Compound & Space group & Case & Theory & Remark & Result \\
\hline
HgO & P3221 & +0.8% uniaxial strain along [0001] & DFT (LDA) & - & lowest zone-centre optic mode frequency (negative when imaginary) 35.07 cm-1 \\
bismuth oxysulfide & Pnnm, #58 & - & PBE0 & - & computed bandgap energy 2.18 eV \\
Pd3HfSe5 & R3, #146 & - & DFT-PBEsol & without LO-TO splitting & highest-frequency Γ mode without LO–TO splitting 224 cm-1 \\
YPSe4 & P-1, #2 & - & TASK & - & electron effective mass m* 0.87 m_e \\
SnSTe & C2/m & -0.8% biaxial strain in the (100) plane & r²SCAN+rVV10 & - & mean atomic volume 28.5 A^3/atom \\
Rb2Na4Ag2SO3 & Pm, #6 & - & DFT (r2SCAN) & - & mean interatomic distance between oxygen and its 4 nearest neighbouring atoms 2.238 angstrom; mean interatomic distance between sulfur and its 4 nearest neighbouring atoms 2.570 angstrom \\
TiAl2Si & I4/mmm & on the lattice of ZrAl2Si & DFT (r2SCAN) & - & basal-plane resistivity scaling figure of merit (ρ_0λ) 16.16 10⁻¹⁶ Ω m²; ρλ along the c-axis 13.61 10⁻¹⁶ Ω m² \\
Pt4CuAgGa2 & Cmmm & - & DFT (r2SCAN) & - & mean interatomic distance between silver and its 12 nearest neighbouring atoms 2.775 angstrom \\
MgRhN & P4_2/mmc, #131 & - & PBEsol+DMFT & - & highest long-lived on-site d-electron moment in the paramagnetic (PM) phase 0.070 μ_B; instantaneous d-shell moment (maximum over sites) 1.233 μ_B; quasiparticle mass enhancement 1.103 \\
ordered Sr2Ge0.5Sn0.5 & R-3m, #166 & - & LDA (VWN) & - & computed bandgap energy 0.37 eV \\
SrNiCuSi & R3m, #160 & - & PET-OMat-S (machine-learned potential) & without LO-TO splitting & highest-frequency Γ mode without LO–TO splitting 338 cm-1 \\
Co4Ni & Immm, #71 & - & PET-OMat-S (machine-learned potential) & without LO-TO splitting & highest-frequency Γ mode without LO–TO splitting 243 cm-1 \\